Calculated properties

At the r²SCAN + T-matrix and Boltzmann transport level, Cu on Mg's site in MgO in Fm-3m (charge -1, no free-carrier scattering) (remark: this method missed its lab check on dopants that give free carriers; the defect's scattering is probably a little low) shows a defect density threshold for 10% suppression of κph at room temperature of 4e+19 cm⁻³ and a defect density threshold for 50% suppression of κph at room temperature of 6.1e+20 cm⁻³.
At the r²SCAN + T-matrix and Boltzmann transport level, phosphorus incorporated on the indium sublattice in bixbyite indium(III) oxide in No. 206 (In(C2) site, q = +2, without phonon-carrier scattering) (remark: this method missed its lab check on dopants that give free carriers; the defect's scattering is probably a little low) shows a defect density threshold for 10% suppression of κph at room temperature of 1.2e+19 cm⁻³ and a defect density threshold for 50% suppression of κph at room temperature of 2.1e+20 cm⁻³.
At the HSE06 (partly with r²SCAN force constants) + T-matrix and Boltzmann transport level, cobalt incorporated on the boron sublattice in zinc-blende boron phosphide (net charge: +1, unpaired electrons: 1, free-carrier scattering omitted) (remark: the same calculation in r2SCAN missed its lab check on dopants that give free carriers; leaves out scattering by the defect's spin or reorientation; rough, as its spin state depends on the k-points) shows a defect density threshold for 10% suppression of κph at room temperature of 5.7e+17 cm⁻³ and a defect density threshold for 50% suppression of κph at room temperature of 1.1e+19 cm⁻³.
According to PBEsol (partly with r²SCAN force constants) + T-matrix and Boltzmann transport, Nb on Hf's site in monoclinic HfO2 in P21/c (charge +1, no free-carrier scattering, averaged over directions) (remark: the same calculation in r2SCAN missed its lab check on dopants that give free carriers; the defect's scattering is probably a little low; the host's anharmonic force constants fit less well than usual) has a defect density threshold for 10% suppression of κph at room temperature of 2.4e+20 cm⁻³.
At the HSE06 (partly with r²SCAN force constants) + T-matrix and Boltzmann transport level, Na on Si's site in 4H-SiC in P63mc (4H polytype, quasi-cubic (k) Si site, neutral, 3 unpaired electrons, averaged over directions) (remark: the same calculation in r2SCAN missed its lab check; leaves out scattering by the defect's spin or reorientation; the change in the bonds probably reaches beyond the atoms calculated; from a small supercell, whose images affect the defect strongly) shows a defect density threshold for 10% suppression of κph at room temperature of 2.3e+18 cm⁻³ and a defect density threshold for 50% suppression of κph at room temperature of 4.9e+19 cm⁻³.
At the HSE06 (partly with r²SCAN force constants) + T-matrix and Boltzmann transport level, the Ge vacancy in zinc-blende Ge0.5Si0.5 (ordered model, q = +2, without phonon-carrier scattering) (remark: the same calculation in r2SCAN missed its lab check on dopants that give free carriers; from a small supercell, whose images affect the defect strongly; the real, disordered material conducts heat much less well; a lower structure may have been missed; this charge state may not be the stable one; rough, as an atom is too loosely held to be harmonic) shows a defect density threshold for 10% suppression of κph at room temperature of 4.1e+17 cm⁻³ and a defect density threshold for 50% suppression of κph at room temperature of 8.6e+18 cm⁻³.
According to HSE06 (partly with r²SCAN force constants) + T-matrix and Boltzmann transport, iron incorporated on the indium sublattice in indium gallium zinc oxide in No. 160 (ordered structure, charge state +2, 3 unpaired electrons, phonon-carrier scattering neglected, directionally averaged) (remark: the same calculation in r2SCAN missed its lab check on dopants that give free carriers; the defect's scattering is probably a little low; leaves out scattering by the defect's spin or reorientation; the change in the bonds probably reaches beyond the atoms calculated; the real, disordered material conducts heat much less well) has a defect density threshold for 10% suppression of κph at room temperature of 4.3e+19 cm⁻³ and a defect density threshold for 50% suppression of κph at room temperature of 8.3e+20 cm⁻³.
According to HSE06 (partly with r²SCAN force constants) + T-matrix and Boltzmann transport, substitutional phosphorus in diamond-cubic germanium (q = +1, no scattering by free electrons or holes) (remark: the same calculation in r2SCAN missed its lab check on dopants that give free carriers) has a defect density threshold for 10% suppression of κph at room temperature of 7.6e+19 cm⁻³.